Relaxed structures from a DFT study of La on Si's site near the interface of SiO2 on Si3N4

They can include metastable forms and reference structures, such as a clean host or a free molecule. Learned potentials proposed many of the starting structures, and made any amorphous part.

A periodic cell (H22LaN162O150Si193, net moment 1 μB), relaxed in HSE06:
528
Lattice="11.3 11.3 0 -11.3 11.3 0 0.0291 0.0511 25.4063" pbc="T T T"
Si 0.995 8.126 0.044
O 8.461 8.926 0.112
O -5.021 10.154 0.111
Si -4.468 8.631 0.222
O 6.304 10.176 0.177
O -2.245 5.885 0.332
Si 6.915 8.675 0.304
Si -8.093 9.729 0.288
Si 3.223 9.809 0.342
O -0.857 10.622 0.342
O 10.56 10.603 0.331
N 1.737 6.644 0.395
N -0.624 7.936 0.435
O -2.291 17.21 0.361
N 1.804 17.761 0.358
N -0.567 19.165 0.451
Si -1.651 2.237 0.681
O 4.943 5.965 0.717
Si -1.676 13.577 0.704
N -7.096 8.377 0.79
O 5 17.225 0.787
O -0.191 2.9 0.916
N 4.168 8.441 0.879
N 1.66 9.412 0.917
N 1.685 20.55 0.881
Si 1.147 1.934 0.992
O -0.223 14.268 0.955
Si -5.232 16.146 1.029
Si 3.39 3.911 1.073
N -7.542 11.15 1.059
N 3.8 11.211 1.123
Si 1.143 13.342 1.077
Si 6.134 16.106 1.079
Si -5.809 10.937 1.25
N -2.964 3.1 1.293
Si 5.526 10.951 1.322
N -3.014 14.428 1.265
Si 3.482 15.136 1.348
Si -1.295 6.642 1.393
Si -1.295 17.921 1.415
O 2.527 2.576 1.481
N -5.067 12.38 1.55
N -6.291 14.858 1.584
N 6.289 12.372 1.65
O 2.548 13.852 1.697
N 5.095 14.834 1.745
N -4.671 7.985 1.82
N 9.275 12.164 1.832
N 6.611 8.007 1.87
Si 10.64 11.131 1.896
Si -0.715 11.165 1.905
N -2.069 12.211 1.854
N -0.05 5.577 1.972
Si 1.569 6.219 2.016
Si -3.572 12.94 2.047
N -0.098 16.818 2.008
Si 1.524 17.436 1.98
Si 7.802 12.917 2.093
N 0.699 0.876 2.237
N 0.655 12.205 2.231
N 2.732 4.998 2.259
N -4.168 5.299 2.41
Si -6.265 8.443 2.362
Si 5.032 8.48 2.422
N 2.714 16.268 2.354
N -4.239 16.614 2.394
Si 1.301 9.27 2.622
Si -5.855 13.526 2.611
Si 1.308 20.494 2.575
Si 5.544 13.493 2.748
Si -3.232 3.92 2.788
N -6.101 10.088 2.773
N 5.217 10.115 2.847
Si -3.307 15.229 2.767
Si -3.904 6.938 2.939
N -2.146 7.116 2.885
N -0.334 9.811 2.872
Si -7.56 11.044 2.851
Si 3.771 11.078 2.914
N -2.167 18.402 2.898
H -1.026 20.35 2.935
N -0.314 21.067 2.861
H -1.031 9.084 2.982
Si -3.926 18.233 2.957
N 1.486 7.616 3.118
N 1.477 18.847 3.085
Si -0.275 4.631 3.419
N -4.303 13.903 3.353
N 7.108 13.885 3.42
H 3.631 6.928 3.494
N -8.913 10.191 3.505
N 2.397 10.241 3.536
Si -0.34 15.924 3.452
H 3.591 18.261 3.473
N -7.034 12.61 3.559
N 0.923 3.44 3.689
N -1.77 3.877 3.716
N -6.891 7.512 3.679
N 4.396 7.541 3.722
N 4.321 12.614 3.659
N -1.843 15.163 3.709
Si 0.726 1.713 3.814
Si 2.435 4.259 3.767
Si 0.701 13.011 3.844
N 0.861 14.739 3.753
Si 2.367 15.552 3.864
H -1.564 1.873 4.081
H -1.588 13.152 4.082
N -0.817 1.315 4.458
Si -1.636 6.714 4.519
N -0.84 12.596 4.462
Si -1.66 18.017 4.532
N -0.121 6.006 4.616
N -4.474 7.38 4.567
N 6.821 7.383 4.591
N -0.152 17.301 4.642
N 2.432 5.68 4.68
Si 1.357 6.933 4.734
N 2.405 16.981 4.741
Si 1.329 18.225 4.73
N 3.457 3.542 4.947
N -9.334 12.454 4.901
N 1.957 12.468 4.923
N 3.417 14.843 5.014
N -2.854 5.555 5.096
Si -6.058 7.214 5.147
Si -9.405 10.729 5.089
Si 1.9 10.745 5.126
Si -7.768 13.177 5.066
Si 3.524 13.185 5.124
N -2.876 16.854 5.115
Si 5.243 7.223 5.175
H -3.931 13.772 5.184
H 7.433 13.783 5.196
Si -2.243 4.027 5.44
Si -2.292 15.311 5.43
N 0.331 10.42 5.678
N 0.328 21.723 5.667
N -2.03 7.777 5.831
Si -1.018 11.61 5.783
Si 10.289 11.621 5.775
N -2.041 19.077 5.847
Si 3.307 4.991 5.923
Si -3.511 6.847 5.904
N -3.264 14.002 5.929
Si -3.519 18.148 5.928
N 4.86 5.679 6.021
N 8.08 14.025 5.955
Si 3.304 16.306 5.967
N 4.868 16.973 6.011
N 1.871 7.691 6.221
N -8.232 10.145 6.23
N 1.849 19.004 6.216
N 3.072 10.146 6.256
N -2.377 10.677 6.267
N 8.925 10.688 6.267
H -0.46 16.27 6.329
H -0.417 4.991 6.36
H -5.751 10.671 6.407
H 5.556 10.678 6.42
N -6.238 8.277 6.546
N -1.109 4.309 6.645
N 5.069 8.287 6.569
N -1.131 15.569 6.62
N -7.117 12.84 6.652
N 4.179 12.839 6.694
Si -7.948 8.528 6.792
Si 3.36 8.526 6.81
Si -2.007 9.079 6.883
Si -2.006 20.388 6.886
Si -7.022 11.138 6.952
Si 4.287 11.136 6.976
N -0.57 0.85 7.32
N 2.282 5.159 7.343
N -0.575 12.147 7.324
N -4.294 6.555 7.38
Si 0.348 10.637 7.386
N 2.283 16.478 7.379
Si -5.514 16.572 7.428
Si 5.796 16.574 7.418
N -4.302 17.855 7.402
Si 0.355 21.939 7.372
Si -3.837 13.784 7.53
Si 7.478 13.795 7.542
N -5.238 14.844 7.637
N 6.069 14.846 7.642
Si 1.846 6.781 7.741
N -3.607 9.157 7.725
N 7.696 9.166 7.734
Si -3.322 10.891 7.737
Si 7.984 10.9 7.742
Si 1.83 18.1 7.744
Si -4.974 8.133 7.837
Si 6.332 8.139 7.856
N -0.544 9.277 7.945
N -4.506 12.165 7.902
N 6.801 12.175 7.914
N -0.541 20.585 7.944
N -9.669 11.507 8.135
N 1.629 11.507 8.141
Si -6.621 13.843 8.066
Si 4.683 13.853 8.09
Si -1.039 3.795 8.235
Si -1.047 15.087 8.219
N 0.592 3.154 8.266
N 3.176 7.681 8.333
N 0.59 14.457 8.259
N 3.169 18.997 8.322
Si 0.536 1.492 8.409
Si 0.533 12.795 8.409
N -2.365 2.718 8.501
N -2.377 14.009 8.485
Si 1.966 4.06 8.611
Si 1.959 15.365 8.627
N -7.087 10.848 8.681
N 4.218 10.847 8.702
N 4.911 16.845 8.837
N 4.907 5.535 8.852
N 0.593 6.944 8.931
N -8.031 14.38 8.865
N 3.27 14.393 8.882
N 0.587 18.256 8.943
N -2.426 11.16 9.177
N 8.88 11.164 9.183
Si -5.638 11.668 9.22
Si 5.668 11.675 9.235
Si 0.243 8.595 9.29
Si 0.238 19.909 9.296
Si 4.31 7.01 9.445
Si -8.706 10.968 9.422
Si 2.594 10.969 9.429
Si 4.302 18.315 9.431
N -5.677 8.144 9.453
N 5.627 8.143 9.467
N -1.071 4.86 9.579
Si -1.894 12.757 9.566
Si 9.414 12.759 9.576
N -1.075 16.154 9.563
H -6.016 16.274 9.606
H 5.284 16.287 9.595
N -6.203 13.157 9.691
N 5.097 13.162 9.708
N 1.693 9.544 9.855
N 1.69 20.85 9.86
N -0.207 1.267 9.97
N -0.214 12.568 9.965
H -1.909 4.811 10.139
N 1.724 4.834 10.144
H -1.947 16.179 10.07
Si 0.257 5.736 10.191
N 1.704 16.127 10.161
Si 0.244 17.038 10.192
N -4.835 10.648 10.287
N 6.471 10.65 10.295
Si -7.732 13.591 10.399
Si 3.564 13.596 10.412
Si -3.25 11.179 10.666
Si 8.057 11.18 10.673
N -8.887 12.29 10.658
N 2.407 12.293 10.662
Si -5.424 9.135 10.832
Si 5.877 9.138 10.842
N -0.39 8.671 10.882
N -0.394 19.984 10.89
N 3.876 6.486 11.036
H -2.497 7.03 11.034
N -2.858 12.875 10.966
N 8.448 12.876 10.974
N 3.867 17.787 11.023
H -2.497 18.339 11.023
Si 2.936 5.016 11.339
Si 2.926 16.319 11.343
Si 0.657 0.855 11.368
Si 0.65 12.156 11.363
Si 1.177 9.204 11.453
Si 1.177 20.51 11.458
N -7.631 14.766 11.701
N 3.664 14.772 11.709
N -0.124 6.244 11.828
Si -1.321 7.528 11.759
N -0.131 17.551 11.829
Si -1.326 18.836 11.76
O -4.239 8.741 11.906
O 7.059 8.741 11.917
N -6.816 9.16 11.905
N 4.482 9.162 11.913
N -2.589 10.757 12.219
N 8.71 10.758 12.229
Si -7.531 7.629 12.308
Si 3.77 7.63 12.316
N -10.342 10.674 12.27
N 0.951 10.67 12.261
N 2.043 8.009 12.39
N 2.043 19.312 12.39
Si -2.216 12.469 12.476
Si 9.087 12.469 12.486
N -0.507 1.584 12.599
N -0.511 12.888 12.588
O 2.237 5.406 12.767
O 2.235 16.717 12.772
Si 1.16 6.607 12.92
O -5.711 16.026 12.95
O 5.6 16.029 12.94
Si 1.155 17.915 12.924
Si -3.849 9.93 12.989
Si 7.449 9.932 12.997
N -5.2 11.05 13.024
N 6.096 11.053 13.029
N -1.683 8.154 13.312
Si -6.673 10.228 13.305
Si 4.622 10.231 13.311
Si -6.784 14.815 13.251
Si 4.521 14.825 13.253
N -1.702 19.45 13.314
H -1.116 8.97 13.512
O -8.02 11.109 13.506
O 3.27 11.106 13.51
H -1.13 20.26 13.525
O -5.894 13.525 13.585
O 5.403 13.53 13.583
N -6.64 7.046 13.747
O -3.259 12.938 13.655
O 8.038 12.943 13.657
N 4.648 7.047 13.76
Si -9.58 10.738 13.788
Si 1.708 10.738 13.781
Si -5.289 5.956 13.912
O -3.841 6.745 13.883
Si -4.785 12.436 13.943
Si 6.512 12.441 13.946
Si -5.309 17.248 13.929
O -3.861 18.032 13.908
Si 0.11 1.86 14.146
Si 0.115 13.173 14.129
O 1.145 3.087 14.242
O 1.171 14.383 14.209
O 0.845 6.873 14.501
Si -2.883 7.931 14.512
O 0.84 18.186 14.503
Si -2.897 19.225 14.518
O 3.581 3.698 14.61
N -3.718 9.434 14.639
N 7.574 9.432 14.645
O -10.339 11.867 14.618
O 0.939 11.864 14.607
O 3.591 15.016 14.614
O 1.508 9.421 14.666
O 1.525 20.723 14.673
N -6.438 9.538 14.89
N 4.857 9.541 14.895
O -1.064 2.077 15.211
Si -6.777 7.912 15.237
Si 4.518 7.918 15.248
O -1.052 13.427 15.196
O -5.093 5.16 15.321
O -5.143 16.45 15.343
Si 2.235 3.276 15.438
Si 1.53 8.017 15.441
Si 2.238 14.58 15.426
O -4.894 11.822 15.457
O 6.404 11.828 15.459
Si 1.535 19.319 15.453
Si -5.001 10.184 15.619
Si 6.294 10.191 15.624
O 3.046 7.638 15.833
O 3.054 18.927 15.823
O -2.184 7.745 15.956
O -2.193 19.036 15.955
O -5.663 7.395 16.323
O 5.617 7.39 16.345
O -8.89 13.175 16.29
O 2.407 13.164 16.255
O 1.55 4.376 16.471
O 1.537 15.663 16.461
Si -4.968 5.966 16.712
Si -4.987 17.26 16.728
Si -1.061 1.954 16.814
Si -1.055 13.264 16.795
O -0.807 17.068 16.833
O -0.787 5.796 16.852
O 0.812 8.23 16.866
O 0.82 19.535 16.875
Si -2.002 6.786 17.241
O -5.124 9.958 17.234
O 6.16 9.965 17.233
O -2.55 12.849 17.171
O 8.759 12.825 17.212
Si -2.01 18.066 17.232
O 0.091 0.951 17.313
O -3.478 6.1 17.341
O 0.08 12.225 17.265
O -3.487 17.376 17.326
Si 0.215 4.653 17.388
Si -9.606 12.18 17.413
Si 1.687 12.176 17.378
Si 0.214 15.951 17.401
O -0.712 3.357 17.494
O 1.972 10.55 17.497
O -9.34 10.558 17.518
O -0.696 14.637 17.523
O 5.464 16.426 17.74
O -5.83 16.428 17.793
Si 1.212 9.228 18.087
Si 1.205 20.527 18.114
O -6.624 14.083 18.444
O 4.661 14.092 18.378
Si -5.441 10.747 18.619
Si 5.834 10.765 18.612
Si -3.327 13.084 18.554
Si 7.966 13.087 18.586
O -4.03 14.544 18.61
O 7.258 14.545 18.567
O -1.632 7.502 18.665
O -0.198 9.68 18.739
O 4.376 11.456 18.744
O -4.458 11.992 18.712
O 6.83 11.995 18.718
O 2.255 12.848 18.738
Si 5.789 15.202 18.728
O -1.661 18.782 18.651
O -6.899 11.434 18.773
O -9.017 12.839 18.777
Si -5.5 15.201 18.771
O -0.219 20.952 18.762
O 0.601 5.047 18.904
O 0.586 16.373 18.899
Si 3.822 12.93 19.132
O 2.061 8.322 19.182
Si -7.454 12.9 19.173
O 2.093 19.667 19.189
Si -1.308 8.83 19.557
Si -1.35 20.103 19.562
O -2.258 12.8 19.718
O 8.532 9.535 19.783
O -2.718 9.562 19.795
O 9.011 12.839 19.772
O -5.238 9.814 19.932
O 6.014 9.82 19.919
O -5.577 15.885 20.232
O 5.728 15.906 20.17
O 3.838 17.852 20.228
O 3.846 6.552 20.279
Si 0.742 4.842 20.483
Si 2.492 7.441 20.476
Si 0.735 16.247 20.5
Si 2.499 18.748 20.481
O 1.912 3.751 20.724
O -7.344 13.326 20.74
O 3.913 13.384 20.677
O 1.836 15.086 20.726
Si -3.914 9.811 20.873
Si 7.344 9.844 20.857
O 1.315 17.712 20.925
O 1.359 6.32 20.987
Si 4.861 5.596 21.137
O -0.659 8.741 21.061
Si 4.839 16.889 21.089
O -0.731 19.943 21.065
Si -2.335 12.283 21.246
Si 8.93 12.288 21.301
O -0.65 15.823 21.285
O -0.545 4.391 21.356
O 10.103 11.196 21.531
O -3.622 11.298 21.509
O 7.591 11.333 21.486
Si 3.128 14.519 21.514
O -1.048 11.368 21.575
Si -8.151 14.443 21.563
O 2.778 8.429 21.732
O 2.853 19.747 21.716
O 3.951 4.523 22.011
O -5.494 6.498 21.981
O -4.007 8.664 22.011
O 7.226 8.707 22.008
O -2.344 13.692 22.046
O 3.99 15.817 21.964
O 5.799 6.495 22.058
Si -0.45 9.98 22.128
O 8.97 13.658 22.149
Si -0.524 21.179 22.132
O 1.124 10.299 22.372
O 1.054 21.518 22.357
Si -1.266 14.843 22.465
O -0.023 1.969 22.552
Si -1.03 3.349 22.621
O 2.648 13.741 22.821
Si -4.465 7.35 22.88
Si 6.821 7.421 22.923
O -8.676 13.743 22.894
Si 2.189 9.253 22.992
O -0.025 13.977 23.01
Si 2.148 20.489 22.956
O -3.193 6.424 23.282
O -3.182 17.807 23.273
O -1.177 9.514 23.49
O -1.2 20.715 23.526
Si 1.151 2.375 23.563
La 2.077 5.615 23.585
O 0.49 3.867 23.743
O -1.976 4.207 23.709
Si 1.399 14.23 23.69
O -1.984 15.63 23.685
O 1.22 8.223 23.83
O 1.453 15.905 23.76
O 1.264 19.42 23.799
O 3.709 7.058 23.966
O -8.118 9.828 24.043
O 3.669 17.829 24.007
O 3.181 9.915 24.092
Si -2.932 5.277 24.423
N -5.192 7.766 24.376
Si -2.969 16.679 24.431
N 6.209 7.827 24.465
Si 2.54 16.789 24.593
H -1.749 13.122 24.745
H 9.541 13.081 24.723
O 1.314 1.449 24.877
O 1.491 13.187 24.926
O 3.15 4.276 24.964
O -4.364 4.747 25.032
O -4.39 16.102 24.992
Si -6.599 7.157 25.124
Si 4.719 7.293 25.149
Si -1.399 9.322 25.073
Si -1.308 20.585 25.125
O 3.354 15.528 25.203
O -2.902 8.897 25.298
Si 1.081 19.274 25.392
